DFT results

| Compound | Case | Functional | Remark | Result |
|---|---|---|---|---|
| t-ZrO2 (101) slab in vacuum (P42/nmc, 6 cation layers) | Miller indices referred to a 3.6 × 3.6 × 5.2 Å cell, clean surfaces, 2 Dy substituting for Zr and 1 O vacancy per 45 Å² cell, dopants in the central layers | r2SCAN+rVV10 | not checked against measurements; the doped film is only metastable | mean doping-induced bond-vector change in cation layer 1 from the surface, averaged over both faces 0.14 Å; mean doping-induced bond-vector change in cation layer 2 from the surface, averaged over both faces 0.14 Å; mean doping-induced bond-vector change in cation layer 3 from the surface, averaged over both faces 0.36 Å |
| CH2CHCH* → CH2CH* + CH* on N/Ti-terminated TiN(100) | - | r2SCAN+rVV10//rev-vdW-DF2 | the same calculation in rev-vdW-DF2 missed its lab check | energy barrier for the surface reaction from the adsorbed initial state 1.91 eV |